First-principles data

Crystal; Space group; Case; Functional; Remark; Result; expt.
c-Zr3N4; I-43d; -; PBEsol; -; a 6.703 Å; a = 6.74 Å (cubic (c-Zr3N4))
Ag8Cu; P-31m; (0001) surface, 20.8 Å film; PBEsol; -; near-Fermi-level density of states (DOS, window half-width ≈ 0.2 eV) 0.285 states/eV per atom; -
scheelite-type BaMoO4; -; titanium-for-molybdenum substitution (Ti_Mo), 1 of 4 replaced; r2SCAN+rVV10; doubtful: it includes the strain energy of another functional's geometry; substitutional energy 2.6 eV; -
Mg6PtAg2; P-3m1; -; SevenNet-l3i5 (machine-learned potential); -; incompressibility 56 GPa; -
Cu2SnBr6; R-3; 2D slab, N = 4 layers; TM; -; calculated band gap Eg 0.6 eV; -
ordered AlP0.2As0.2Sb0.6; Imm2; (100) surface, 8.4 Å slab; SG4; doubtful: it includes the strain energy of another functional's geometry; surface energy per unit area 0.7 J/m²; -
BaOsF6; R-3m; lead-for-barium substitution (Pb_Ba), 1 of 4 replaced; HSE06; -; "calculated E_LUMO − E_HOMO 2.168 eV; total magnetic moment per cell 8 Bohr magnetons; maximum local spin moment 1.253 Bohr magnetons"; -
ordered Cs0.2Rb0.8F; C2/m; (010) surface, 4.0 Å slab; LDA; -; EA 0.3 eV; -
CsCNSe; Pnma; (010) surface, 12.7 Å slab; r2SCAN; -; calculated lowest direct bandgap 4.272 eV; -
ordered Ta0.5Nb0.5WMo2; P2/m; -; r2SCAN; -; incompressibility 263 GPa; -
Tl3SeF; P21/m; (100) surface, 15.2 Å slab; HSE06; -; VBM depth below vacuum 4.0 eV; -
Pd2In3; P-3m1; lead-for-indium substitution (Pb_In) (6-fold site), 11.1% Pb-doped; WC; -; near-Fermi-level density of states (DOS, window half-width ≈ 0.4 eV) 0.297 states/eV per atom; -
La3Pd2Au3; Cmcm; (110) surface, 7.7 Å slab; r2SCAN; -; near-Fermi-level density of states (DOS, window half-width ≈ 0.2 eV) 0.621 states/eV per atom; -
IrPd2Sn4; R-3m; -; PET-OMat-S (machine-learned potential); -; incompressibility 93 GPa; -
CoPtF6; R-3; (10-10) surface, 4.3 Å slab; r2SCAN+rVV10; -; maximum local spin moment 3.042 Bohr magnetons; -
zincblende ZnS; -; chromium-for-zinc substitution (Cr_Zn), 1 of 16 replaced; r2SCAN+rVV10; -; "total magnetic moment per cell 4 Bohr magnetons; maximum local spin moment 3.462 Bohr magnetons"; -
Zr2PdGe2; P4/mbm; (100) surface, 9.9 Å film; r2SCAN; -; calculated band gap Eg 0.0 eV; -
La3GeN; -; film, in (100) orientation,, about 10 Å thick, orientation given in the ordered crystal's axes, with lutetium in place of the outermost lanthanum; HSE06; -; calculated band gap Eg 0.0 eV; -
SrCa5O6; C2/m; (010) surface, 5.1 Å slab; HSE06; -; "average nearest-neighbor distance ⟨dNN⟩ 2.357 Å; slab thickness between the outermost nuclei 3.292 Å; minimum atomic pair distance r_min 2.341 Å"; -
MgB7; Imma; barium-for-magnesium substitution (Ba_Mg) (12-fold site), 1 of 4 replaced; r2SCAN+D3(BJ)+SOC; -; substitutional energy 8.0 eV; -
ordered Mg0.5Cd0.5S0.25Te0.75; Cm; (010) surface, 8.9 Å slab; r2SCAN+D4; -; EA 3.5 eV; -
Cs2CdSnCl6; Fm-3m; I substituting for Cl, 1 in 18; r2SCAN+D3(BJ); -; substitutional energy 1.0 eV; -
In2SiO5; P-1; lead-for-indium substitution (Pb_In) (site 4 of 4), 1 of 8 replaced; LDA; doubtful; "total magnetic moment per cell 0.332 Bohr magnetons; maximum local spin moment 0.082 Bohr magnetons"; -
wurtzite-stannite Ag2ZnGeS4; -; (110) surface, 10.2 Å slab; PBEsol; -; calculated lowest direct bandgap 1.423 eV; bulk Ag2ZnGeS4 (tetragonal, I-42m): band gap = 2.5 eV
RuRh2Pt6; C2/m; -; LDA; -; near-Fermi-level density of states (DOS, window half-width ≈ 0.4 eV) 1.505 states/eV per atom; -
AgZnPO4; I-4; Si substituting for P, 1 in 5; HSE06; -; "calculated width of the largest electronic gap close to EF 3.082 eV; calculated E_LUMO − E_HOMO 0.289 eV; total magnetic moment per cell 1 Bohr magnetons; maximum local spin moment 0.125 Bohr magnetons"; -
ZrGa2-type TiAl2; -; silver-for-titanium substitution (Ag_Ti), 8.33% Ag-doped; mBEEF; -; near-Fermi-level density of states (DOS, window half-width ≈ 0.4 eV) 0.452 states/eV per atom; -
SrIrIn4; Pmma; Pb substituting for In (next to 2 Ir), 1 in 16; PET-OMat-S (machine-learned potential); -; substitutional energy 0.9 eV; -
TiIrGe; P-6m2; antimony-for-germanium substitution (Sb_Ge), 1 of 12 replaced; mBEEF; doubtful: it includes the strain energy of another functional's geometry; substitutional energy 1.0 eV; -
chalcopyrite ZnGeAs2; -; sodium-for-zinc substitution (Na_Zn), 1 of 8 replaced; HSE06; -; "calculated width of the largest electronic gap close to EF 0.900 eV; calculated E_LUMO − E_HOMO 0.000 eV"; undoped ZnGeAs2 (chalcopyrite, I-42d): band gap = 1.15 eV (at Γ)
Pb3PdO4; I4/mmm; -; TASK; -; "onset of the high-absorption region (α ≥ 10/μm) 1.881 eV; optical reflectivity at a wavelength of 589 nm 36.99 %; index of refraction at 589 nm 3.919; optical constant k at λ = 589 nm 0.826; index of refraction at 193 nm 1.954; optical constant k at λ = 193 nm 1.673"; -
HfZr2N; Immm; neutral N vacancy, 36-atom cell; PBEsol; -; near-Fermi-level density of states (DOS, window half-width ≈ 0.4 eV) 0.701 states/eV per atom; -